First-principles data

Within r²SCAN, sodium ditungstate (Cmc21, No. 36) (remark: without LO-TO splitting) is found to have a highest Γ-point phonon frequency of 971 cm^-1. Within r²SCAN+U, Ni2MnF6 (P42/mnm, No. 136) is found to have a formation energy of -2.52 eV atom⁻¹. ScZr3Os4 (Im-3m, No. 229) was studied in GGA-PBEsol, where its mass density equals 13.30 g/cc, its energy relative to competing phases equals -2 meV/atom and its density of states at the Fermi level equals 0.25 per eV per atom. Within GGA-PBEsol, Zr2CBr2 (P-3m1, No. 164) is found to have a square-wire resistivity ρ (w = 8 nm, T = 300 K) of 53.8 μΩ cm. Nb6V4O11 (P-3m1, No. 164) was studied in r²SCAN+U, where its formation energy equals -2.29 eV atom⁻¹. Within r²SCAN, Y2SnS5(010) (Imm2, No. 44) (remark: may be polar) is found to have a specific surface energy of 1.16 J m⁻². KYHf3CN4 (R3m) (temperature: 300) was studied in HSE, where its phonon thermal conductivity along c at 300 K from Boltzmann transport calculations with the HSE06 hybrid functional equals 3.48 W/m·K. Within r²SCAN, Ni4Al3Si5 (P-43m, No. 215) is found to have a total magnetic moment per atom of 0.00 Bohr magnetons per atom. Mg2NiO3 (C2/m) was studied in Boltzmann equation in r²SCAN+U, where its mean phonon Γ/ω (r2SCAN+U, 300 K) equals 1.0 %. Within HSEsol, of the electrons alone, at long wavelengths, CdZnP4 (Pc) is found to have a refractive index anisotropy (Δn) of 0.143 and a refractive index n of 2.894. Within r²SCAN, RbK3PbGe3 (P-43n, No. 218) is found to have a formation energy of -0.30 eV atom⁻¹. Within r²SCAN, Cu2CdSiSe2S2 (C2, No. 5) is found to have a total magnetic moment per atom of 0.00 Bohr magnetons per atom. Ca2PbZr3O9 (Pnma, No. 62) was studied in r²SCAN, where its formation energy equals -3.29 eV atom⁻¹. Within r²SCAN, MgZn3O4(110) (Pmn21, No. 31) is found to have a specific surface energy of 1.19 J m⁻². Within r²SCAN+rVV10, PtGeS(010) (Pca21, No. 29) is found to have a specific surface energy of 1.01 J m⁻². Within HSE06, on the structure from r²SCAN+U, copper(II) chromate (Cmcm, No. 63) is found to have an ε_inf of 4.37.